Calculated properties

ordered W<sub>0.5</sub>Mo<sub>0.5</sub>O<sub>2</sub> [Amm2, orthorhombic]; rev-vdW-DF2; calculated direct band gap: 1.328 eV
ZrNb<sub>4</sub> [C2/m, monoclinic]; PET-OMAD-S (machine-learned potential); lowest zone-center optical phonon frequency (negative if imaginary): 75.36 cm^-1
TaNbC2 [C2/m], R-3m order; LDA; electronic DOS in a window of about ±0.4 eV centered on the Fermi energy: 0.339 states/eV per atom
SmCo2P2 [I4/mmm], +1.6% uniaxial strain along [001], other dimensions held; BEEF-vdW; electronic DOS in a window of about ±0.2 eV centered on the Fermi energy: 1.698 states/eV per atom; spin polarization around the Fermi energy: 71.26 %; max. atomic spin moment m<sub>s</sub>: 5.428 μB; energy relative to the unstrained structure: 0.643 meV per atom; σ (uniaxial, tension positive): 0.892 GPa